Computed values

According to ωB97M-V/SMD//B3LYP-D4, the aqueous reaction in which the HO2⁻ anion oxidizes the germanium–silicon bond of the SiGe model cluster GeH(SiH3)(OH)-SiH3 (reactants plus 3 explicit H2O, etchant conc. 1 M, multistep oxidative route) (remark: this method missed its lab check; ωB97M-V's barriers for Ge and SiGe are far above those from measured etch rates) has a Gibbs energy barrier at 25 °C (largest rise from the reactants or any minimum reached first) of 34.0 kJ/mol, a log10 of the Eyring rate per bond in s⁻¹ (25 °C, 1 mol/L of etchant) of 6.8 and a log10 of the second-order Eyring rate constant per bond in L mol⁻¹ s⁻¹ (25 °C, dilute limit) of 6.8. At the PBE0-D3(BJ)/SMD//B3LYP-D4 level, the aqueous cleavage of the Si-O bond of Si(OCH2CH3)3-OCH2CH3 by water (3 further explicit waters, in pure water, an alternative to the lowest path found, direct path with no adduct) (remark: this method missed its lab check) shows a Gibbs energy barrier at 25 °C (largest rise from the reactants or any minimum reached first) of 98.8 kJ/mol. At the LC-ωPBE-D3(BJ)/SMD//B3LYP-D4 level, HO2⁻ oxidation of the germanium–hydrogen bond of GeH(GeH3)2-H, a cluster representing germanium, in aqueous medium (1 further explicit water, etchant at 1 mol/L, one-step oxidation) (remark: this method missed its lab check; with so few waters the separated reactants lie too high, so the etchant seems too reactive; ωB97M-V's barriers for Ge and SiGe are far above those from measured etch rates) shows a Gibbs energy barrier at 25 °C (largest rise from the reactants or any minimum reached first) of 151.4 kJ/mol and a log10 of the Eyring rate per bond in s⁻¹ (25 °C, 1 mol/L of etchant) of -13.7. At the LC-ωPBE-D3(BJ)/SMD//B3LYP-D4 level, the aqueous cleavage of the Si-O bond of Si(OH)F2-OSiH3 (a cluster model of SiO2) by water (helped by NH3) (3 further explicit waters, etchant at 1 mol/L, associative path) (remark: this method missed its lab check) shows a Gibbs energy barrier at 25 °C (largest rise from the reactants or any minimum reached first) of 64.5 kJ/mol and a log10 of the Eyring rate per bond in s⁻¹ (25 °C, 1 mol/L of etchant) of 1.5. According to LC-ωPBE-D3(BJ)/SMD//B3LYP-D4, the aqueous Si(GeH3)F2-GeH3 + HF2⁻ reaction (Si–Ge cleavage, SiGe cluster model) (microsolvated by 3 extra waters, 1 mol/L etchant, associative route) (remark: this method missed its lab check; B3LYP-D4 and ωB97M-V disagree, so the saddle may be misplaced; ωB97M-V's barriers for Ge and SiGe are far above those from measured etch rates) has a Gibbs energy barrier at 25 °C (largest rise from the reactants or any minimum reached first) of 63.6 kJ/mol and a log10 of the Eyring rate per bond in s⁻¹ (25 °C, 1 mol/L of etchant) of 1.7. According to ωB97M-V/SMD//B3LYP-D4, HF-mediated Si–O bond cleavage of Si(OH)3-OH in water (microsolvated by 3 extra waters, 1 mol/L etchant, associative route) (remark: this method missed its lab check) has a Gibbs energy barrier at 25 °C (largest rise from the reactants or any minimum reached first) of 64.0 kJ/mol, a log10 of the Eyring rate per bond in s⁻¹ (25 °C, 1 mol/L of etchant) of 1.6 and a log10 of the second-order Eyring rate constant per bond in L mol⁻¹ s⁻¹ (25 °C, dilute limit) of 1.6. At the LC-ωPBE-D3(BJ)/SMD//B3LYP-D4 level, the hydrolysis of the Ge-H bond of Ge(SiH3)F2-H (SiGe cluster model) in water (alt. to lowest path found, direct mechanism with no adduct intermediate, pure H₂O, 3 additional explicit H₂O) (remark: this method missed its lab check; ωB97M-V's barriers for Ge and SiGe are far above those from measured etch rates) shows a Gibbs energy barrier at 25 °C (largest rise from the reactants or any minimum reached first) of 124.2 kJ/mol. According to ωB97M-V/C-PCM//B3LYP-D4, the aqueous cleavage of the Si-O bond of Si(OH)-O at a corner of the prism Si6O9, on the edge between its two triangles, whose other corners bear H (a cluster model of SiO2) by HF (3 further explicit waters, etchant at 1 mol/L, an alternative to the lowest path found, associative path) (remark: this method missed its lab check) has a Gibbs energy barrier at 25 °C (largest rise from the reactants or any minimum reached first) of 65.0 kJ/mol. According to ωB97M-V/SMD//B3LYP-D4, aqueous-phase Ge-O bond scission by HCl in the SiGe oxide model cluster Ge(OH)3-OSi(OH)3 (microsolvated by 3 additional H2O, c(preassociated etchant) = 1 mol/L, competing associative path, not the lowest path found) (remark: this method missed its lab check) has a Gibbs energy barrier at 25 °C (largest rise from the reactants or any minimum reached first) of 27.9 kJ/mol. According to r2SCAN-D4/SMD//B3LYP-D4, the aqueous cleavage of the Ge-Si bond of GeH(SiH3)2-SiH3 (a cluster model of SiGe) by F⁻ (3 further explicit waters, etchant at 1 mol/L, an alternative to the lowest path found, direct path with no adduct) (remark: this method missed its lab check; rough, as a constrained structure stands in for a saddle; ωB97M-V's barriers for Ge and SiGe are far above those from measured etch rates) has a Gibbs energy barrier at 25 °C (largest rise from the reactants or any minimum reached first) of 181.8 kJ/mol. According to r2SCAN-D4/SMD//B3LYP-D4, the aqueous cleavage of the Si-C bond of Si(NH2)3-CH2SiH3 (a cluster model of SiCN) by acid hydrolysis with H3O⁺ (3 further explicit waters, etchant at 1 mol/L, associative path) (remark: this method missed its lab check; probably overstates the barrier, as another protonated group would leave first) has a Gibbs energy barrier at 25 °C (largest rise from the reactants or any minimum reached first) of 126.8 kJ/mol and a log10 of the Eyring rate per bond in s⁻¹ (25 °C, 1 mol/L of etchant) of -9.4. At the r2SCAN-D4/SMD//B3LYP-D4 level, the aqueous cleavage of the B-O bond of [B(OH)F2-OSiH3]⁻ (a cluster model of borosilicate glass) by water (3 further explicit waters, in pure water, an alternative to the lowest path found, dissociative path) (remark: this method missed its lab check; rough, as a constrained structure stands in for a saddle) shows a Gibbs energy barrier at 25 °C (largest rise from the reactants or any minimum reached first) of 95.5 kJ/mol.